Simulation summary

r2SCAN+rVV10 shifted to the HSE06 gap gives RbBa2BiO (space group P4/mmm) a refractive index extrapolated to infinite wavelength of 2.91, a clamped-ion dielectric permittivity ε(∞) of 8.48, an index of refraction n for 589 nm light of 3.24, a long-wavelength birefringence of 0.509, a birefringence Δn at 589 nm of 0.138 and a direct absorption onset at α = 1 μm⁻¹ of 0.77 eV. HSE06 gives K3In4Br8 (space group C2/m) a calculated energy gap of 0.86 eV.